{"formula": "tetragonal GaPd2SrSi", "sg": "P4/nmm", "case": "neutral Si vacancy, 40-atom host supercell, chemical potentials taken from the elemental phases", "xc": "DFT (PBEsol)", "ΔEf [eV]": 1.87}
{"formula": "hexagonal stannous telluride(10-10) surface", "sg": "P6_3/mmc", "case": "11.2 Å thick", "xc": "DFT (PBEsol)", "surface formation energy [J/m2]": 0.30}